## Hf3C2Sb (space group P6_3/mmc, #194), point defect Hf_{i}^{×}, 36-atom supercell
DFT-HSE06 results
density of states within about 0.4 eV of the Fermi energy: 0.282 states/eV per atom